Computed values

r2SCAN gives Ru4IrNiAl4 (space group P4mm) a D(E) averaged from about 0.2 eV below to about 0.2 eV above E_F of 0.759 states/eV per atom.